First-principles data

unsupported 8-cation-layer (011) slab cleaved from ferroelectric o-ZrO2 (Pca21), polar c axis, OH⁻ groups added to the positive face and H⁺ ions to the negative face, 2 of each per 38 Å² surface cell by r²SCAN+rVV10 (remark: not checked against measurements; includes the effect of the field from its faces' net charge; the bare film is only metastable; it may have no barrier to the lower form; only metastable) -> H2O uptake energy of the bare film, normalised to the number of charge pairs placed on its faces (negative if favourable) -1.952 eV
a free-standing (100) film of 6 cation layers cut from antipolar orthorhombic (Pbca) Hf0.5Zr0.5O2, indexed on a 10.0 × 5.2 × 5.1 Å cell, Hf and Zr in alternate planes, with 2 × (O replaced by 2 F) on each face per 27 Å² cell by LDA on r²SCAN+rVV10 geometries (remark: not checked against measurements; the bare film is only metastable) -> E(products) − E(reactants) per O replaced by 2 F when the clean slab reacts with HF and liberates H2O -2.568 eV
antipolar Pbca HfO2 (010) slab in vacuum (6 cation layers), hkl in the 10.0 × 5.2 × 5.0 Å cell setting, 5 H2O/50 Å² adsorbed on each face by r²SCAN+rVV10 (remark: this method missed its lab check; the bare film is only metastable) -> integral adsorption energy per H2O, starting from the uncovered film (negative for exothermic uptake) -1.577 eV